At the PBE level, In incorporated on the Si sublattice in 3C-SiC [F-43m] (1 out of 27) (remark: doubtful: the moment doesn't fit the electron count, so bands are partly filled on this k-mesh) shows a net μ<sub>spin</sub> per cell of 0.778 Bohr magnetons and a largest atomic spin magnetic moment of 0.036 Bohr magnetons.
At the LDA level, a two-dimensional (2D) nanosheet of monoclinic aluminum chloride [C2/m] (2-layer slab) shows an ionization potential of 7.97 eV.
At the r²SCAN+D3(BJ) level, W<sub>2</sub>Mo<sub>2</sub>S<sub>7</sub>Se [P3m1] shows a formation enthalpy of -0.97 eV atom⁻¹.
According to HSEsol, N incorporated on the O sublattice (site 1 of 3) in clinopyroxene CaFeSi<sub>2</sub>O<sub>6</sub> (8.33% N doping) (remark: doubtful) has a calculated largest eigenvalue gap in the neighborhood of the Fermi level of 1.845 eV.
According to PBEsol, Sn<sub>6</sub>Ge<sub>8</sub>SiC<sub>5</sub> [Pm] has a formation enthalpy of 0.63 eV atom⁻¹.
At the PET-MAD-S 1.6 (machine-learned potential) level, Al<sub>3</sub>Ag [Pm-3m] shows a formation enthalpy of 0.01 eV atom⁻¹.
At the PBEsol level, TiVGe2Si2 [F222] shows a min. optical phonon freq. at Γ (imag. as negative) of 126.8 cm-1.
According to PET-OMat-S+D3(BJ) (machine-learned potential), InAlSe<sub>3</sub> (10-10) [R32] (5.9 Å thick film) has an E<sub>surf</sub> of 0.35 J/m².
At the PET-OMat-S (machine-learned potential) level, TaWMo<sub>2</sub>Si<sub>8</sub> [Cmm2] shows an isotropic shear modulus μ (Hill approximation) of 152.4 GPa, an E<sub>VRH</sub> of 364.1 GPa, a Poisson's ratio (Voigt–Reuss–Hill average) of 0.195, a longitudinal wave velocity of the polycrystalline aggregate of 7.186 km/s, a transverse wave speed c<sub>T</sub> in a polycrystalline solid of 4.425 km/s and a Debye temperature Θ<sub>D</sub> from the average sound velocity of 604.6 K.
At the PBEsol level, Si<sub>3</sub>C<sub>2</sub>Ge [Pmm2] shows a D(E) averaged from about 0.4 eV below to about 0.4 eV above E<sub>F</sub> of 0.133 states/eV per atom.
According to PBE, a neutral O monovacancy (site 3 of 4) in Sc<sub>2</sub>TaNbO<sub>8</sub> [P2] (24-atom host supercell) has a calculated largest eigenvalue gap in the neighborhood of the Fermi level of 2.878 eV and a calculated highest occupied to lowest unoccupied eigenvalue gap of 0.675 eV.
At the HSE06@PBE level, the (010) surface of GeSiO4 [P21/c] (8.6 Å film) shows an E<sub>vac</sub> − E<sub>CBM</sub> of 4.95 eV.